Calculated properties

When the gas-phase reaction GeCl2(NMe3) → GeCl2 + NMe3 is calculated with ωB97M-V//PBE0-D3(BJ) (remark: not checked against measurements), the BDE at 298 K is 110.5 kJ/mol, the Gibbs free energy of reaction at 298 K and 1 bar is 61 kJ/mol, the Gibbs free energy of reaction at 500 K and 1 bar is 27 kJ/mol and the Gibbs free energy of reaction at 700 K and 1 bar is -6 kJ/mol.
When the gas-phase reaction SF2 → SF + F is calculated with ωB97M(2)//PBE0-D3(BJ) (remark: not checked against measurements), the BDE at 298 K is 371.9 kJ/mol.
We ran r²SCAN-D4//PBE0-D3(BJ) on the gas-phase reaction GaH2(NEtMe) → GaH2 + NEtMe (remark: not checked against measurements) and found that its BDE at 298 K is 313.3 kJ/mol.
When the gas-phase reaction SiH3(CF3) → SiH2(CF3) + H is calculated with ωB97M-V//PBE0-D3(BJ), the BDE at 298 K is 392.0 kJ/mol, the Gibbs free energy of reaction at 298 K and 1 bar is 354 kJ/mol, the Gibbs free energy of reaction at 500 K and 1 bar is 328 kJ/mol and the Gibbs free energy of reaction at 700 K and 1 bar is 300 kJ/mol.
We ran PBE0-D3(BJ) on the gas-phase reaction AlMe2(SiCl3) → AlMe2 + SiCl3 (remark: not checked against measurements) and found that its BDE at 298 K is 296.5 kJ/mol and its molar reaction entropy Δ_rS_m at 298 K and 1 bar is 149 J/(mol K).
We ran ωB97M(2)//PBE0-D3(BJ) on the gas-phase reaction Fe(guan)3 → Fe(guan)2 + guan (guan: N,N'-diisopropyl-2-dimethylamidoguanidinato) (remark: not checked against measurements; a ground state's spin is unsure) and found that its BDE at 298 K is 168.3 kJ/mol.
We ran ωB97M-V//PBE0-D3(BJ) on the gas-phase reaction ZnMe2 → ZnMe + Me (remark: this method missed its lab check) and found that its BDE at 298 K is 311.4 kJ/mol, its Gibbs free energy of reaction at 298 K and 1 bar is 268 kJ/mol, its Gibbs free energy of reaction at 500 K and 1 bar is 237 kJ/mol and its Gibbs free energy of reaction at 700 K and 1 bar is 207 kJ/mol.
When the gas-phase reaction PEtCl2 → PCl2 + Et is calculated with ωB97M(2)//PBE0-D3(BJ), the BDE at 298 K is 293.8 kJ/mol.
We ran ωB97M-V//PBE0-D3(BJ) on the gas-phase reaction Ge(EtCp)2 → Ge(EtCp) + EtCp (remark: not checked against measurements) and found that its BDE at 298 K is 263.4 kJ/mol, its Gibbs free energy of reaction at 298 K and 1 bar is 202 kJ/mol, its Gibbs free energy of reaction at 500 K and 1 bar is 157 kJ/mol and its Gibbs free energy of reaction at 700 K and 1 bar is 113 kJ/mol.
We ran PBE0-D3(BJ) on the gas-phase reaction SnMe4 → SnMe3 + Me and found that its BDE at 298 K is 284.9 kJ/mol and its molar reaction entropy Δ_rS_m at 298 K and 1 bar is 166 J/(mol K).
We ran r²SCAN-D4//PBE0-D3(BJ) on the gas-phase reaction AgCl(NMe3) → AgCl + NMe3 (remark: not checked against measurements) and found that its BDE at 298 K is 141.0 kJ/mol.
We ran CCSD(T)//PBE0-D3(BJ) on the gas-phase reaction YCp2H → YCp2 + H (remark: not checked against measurements; the program warned about an electronic state) and found that its BDE at 298 K is 315.7 kJ/mol.
We ran r²SCAN-D4//PBE0-D3(BJ) on the gas-phase reaction ZnH(vinyl) → ZnH + vinyl (remark: not checked against measurements) and found that its BDE at 298 K is 315.2 kJ/mol.
We ran ωB97M(2)//PBE0-D3(BJ) on the gas-phase reaction GaCl2(OCH2CF3) → GaCl2 + OCH2CF3 (remark: not checked against measurements) and found that its BDE at 298 K is 375.9 kJ/mol.
When the gas-phase reaction LaHCl2 → LaCl2 + H is calculated with ωB97M-V//PBE0-D3(BJ) (remark: not checked against measurements), the BDE at 298 K is 298.7 kJ/mol, the Gibbs free energy of reaction at 298 K and 1 bar is 269 kJ/mol, the Gibbs free energy of reaction at 500 K and 1 bar is 249 kJ/mol and the Gibbs free energy of reaction at 700 K and 1 bar is 228 kJ/mol.
When the gas-phase reaction ZrEt(NMe2)3 → ZrEt(NMe2)2 + NMe2 is calculated with r²SCAN-D4//PBE0-D3(BJ) (remark: not checked against measurements), the BDE at 298 K is 350.2 kJ/mol.
When the gas-phase reaction CuCl(PMe3) → CuCl + PMe3 is calculated with ωB97M(2)//PBE0-D3(BJ) (remark: this method missed its lab check), the BDE at 298 K is 241.2 kJ/mol.
When the gas-phase reaction TaHCl4 → TaCl4 + H is calculated with r²SCAN-D4//PBE0-D3(BJ) (remark: not checked against measurements), the BDE at 298 K is 246.1 kJ/mol.
When the gas-phase reaction In(mmp)3 → In(mmp)2 + mmp (mmp: 1-methoxy-2-methyl-2-propoxo) is calculated with ωB97M(2)//PBE0-D3(BJ) (remark: not checked against measurements), the BDE at 298 K is 372.4 kJ/mol.
We ran ωB97M(2)//PBE0-D3(BJ) on the gas-phase reaction SnMe(OH)3 → Sn(OH)3 + Me and found that its BDE at 298 K is 294.6 kJ/mol.
When the gas-phase reaction WO2(NEtMe)2 → WO2(NEtMe) + NEtMe is calculated with CCSD(T)//PBE0-D3(BJ) (remark: not checked against measurements), the BDE at 298 K is 368.2 kJ/mol.
When the gas-phase reaction La(EtCp)3 → La(EtCp)2 + EtCp is calculated with r²SCAN-D4//PBE0-D3(BJ) (remark: not checked against measurements), the BDE at 298 K is 393.9 kJ/mol.
We ran r²SCAN-D4//PBE0-D3(BJ) on the gas-phase reaction Ti(NMe2)2(OiPr)2 → Ti(NMe2)2(OiPr) + OiPr (remark: not checked against measurements) and found that its BDE at 298 K is 431.7 kJ/mol.
We ran r²SCAN-D4//PBE0-D3(BJ) on the gas-phase reaction Zn(NMe2) → Zn + NMe2 (remark: not checked against measurements) and found that its BDE at 298 K is 50.5 kJ/mol.